## La₂OSc₂Si₂ (space group No. 139)
r²SCAN results
unscreened plasma energy of free electrons: 2.18 eV
least unscreened plasma energy over polarisations: 1.64 eV
lowest plasmon: 13.03 eV
sunlight absorbed by an opaque piece: 55 %
daylight through a 10 nm film: 33 %
width of hyperbolic range: 0.00 eV

## CaIrGe2 (space group Cmcm)
r²SCAN results
unscreened plasma energy of free electrons: 4.90 eV
least unscreened plasma energy over polarisations: 3.50 eV
lowest plasmon: 16.36 eV
plasmonic quality −ε1/ε2 at 633 nm: 0.34
sunlight absorbed by an opaque piece: 42 %
daylight through a 10 nm film: 37 %

## Cu-Zn-Ga compound Cu₂Zn₇Ga₂ (space group No. 12)
r²SCAN results
unscreened plasma energy of free electrons: 7.07 eV
least unscreened plasma energy over polarisations: 6.22 eV
lowest plasmon: 13.28 eV
plasmonic quality −ε1/ε2 at 633 nm: 0.74
sunlight absorbed by an opaque piece: 20 %
daylight through a 10 nm film: 10 %

## Mg5Zn (space group Cm)
r²SCAN results
unscreened plasma energy of free electrons: 6.88 eV
least unscreened plasma energy over polarisations: 6.67 eV
lowest plasmon: 11.20 eV
plasmonic quality −ε1/ε2 at 633 nm: 2.8
sunlight absorbed by an opaque piece: 11 %
daylight through a 10 nm film: 20 %